According to r2SCAN+D3(BJ)-ATM, Cs2Li4Ac2BiSb3 in Cm (remark: doubtful) has an electron effective mass of 0.46 mₑ.
According to HSE06, C5FeSe5 in C2/c (+1% biaxial strain in the (100) plane) has an electron effective mass of 2.60 mₑ.
At the MGGAC level, AlBNP in C2/m shows an electron effective mass of 0.59 mₑ.
At the AK13 level, nitrogen dioxide (NO2) in P-1 (at 4.5 GPa) (remark: doubtful) shows an electron effective mass of 3.64 mₑ.
According to WC, TlNiAlF6 in P312 (+1.2% biaxial strain in the (0001) plane) has an electron effective mass of 5.44 mₑ.
According to r2SCAN, LaSc3O6 in Imm2 (-1% biaxial strain in the (010) plane) has an electron effective mass of 2.12 mₑ.
According to mBJ, sodium bismuth titanate (NaBiTi2O6) in P4mm (remark: doubtful) has an electron effective mass of 1.15 mₑ.
At the rVV10 level, C6H6 in Pbca (+1.5% biaxial strain in the (010) plane) (remark: doubtful) shows an electron effective mass of 1.70 mₑ.
At the r2SCAN level, ScAl2GaN4 in Cmmm shows an electron effective mass of 0.56 mₑ.
According to r2SCAN, Sn2Pb3STe4 in C2/m (remark: doubtful) has an electron effective mass of 0.16 mₑ.
According to PBEsol, Ag2CdZn3Ga2S8 in P1 (at 6 GPa) has an electron effective mass of 0.17 mₑ.
According to PBEsol, N-niobium pentoxide in C2/m has an electron effective mass of 0.64 mₑ. In experiments on Nb2O5 (α), the electron mass is 4 m_e (oxygen-deficient, n-type, Seebeck effect).
According to HSE06+D3, Cl3F in Cmc21 has an electron effective mass of 1.59 mₑ.
At the LDA level, C10H12As2 in P-1 (remark: doubtful) shows an electron effective mass of 3.39 mₑ.
At the PBEsol level, LiTaSe3 in R3c shows an electron effective mass of 0.34 mₑ.
At the r2SCAN+rVV10 level, Si2H2Cl4 in P2_1/c (+1% uniaxial strain along [001]) (remark: doubtful) shows an electron effective mass of 1.84 mₑ.
According to TASK, lithium niobate-type zinc metagermanate (at 3 GPa) has an electron effective mass of 0.29 mₑ.
According to PBEsol, InSbF6 in C2/m (remark: doubtful) has an electron effective mass of 0.55 mₑ.
According to HSE06, BeZn2Se2Te in P3m1 has an electron effective mass of 0.16 mₑ.
At the r2SCAN level, Ca2BO3F in R-3c shows an electron effective mass of 0.68 mₑ.
At the LDA level, C10H14O4Pt in P-1 (remark: doubtful) shows an electron effective mass of 2.47 mₑ.
According to WC, orthorhombic tridymite (silica) in C222_1 (+1% uniaxial strain along [100]) has an electron effective mass of 1.30 mₑ. Experiment gives SiO2 (amorphous) an electron mass of 0.5 m_e (film, tunnelling effective mass, thermally grown thin oxide, Fowler-Nordheim tunnelling).
According to mBJ, Li5HF4 in R-3m (+3% biaxial strain in the (0001) plane) has an electron effective mass of 0.91 mₑ.
At the mTASK level, LiVTe2 in P63/mmc shows an electron effective mass of 0.93 mₑ.